At the r²SCAN+rVV10 level, melt-quenched amorphous Ta0.8Ti0.2O2.4 (remark: a learned potential made the glass) shows a volumetric mass density of 6.831 g/cm^3, a modulus of elasticity in tension of 97.1 GPa, a mean coordination of the cations of 5.60, a bond length (mean) of 1.949 angstrom and a per-atom formation energy of -3.07 eV per atom.